First-principles data

DFT (r2SCAN) run on NaCa3GeSe3 in I-43m finished: formation enthalpy = -1.7 eV/atom
DFT (r2SCAN) run on Y2Zr3N4 in R-3m finished: shear modulus G = 58 GPa, elastic modulus (E) = 156 GPa
r2SCAN+rVV10 run on Tl2S3 in R-3m finished: formation enthalpy = -0.1 eV/atom
r2SCAN+rVV10 run on NaIr4GaAl2Ge in P4/nmm finished: incompressibility = 114 GPa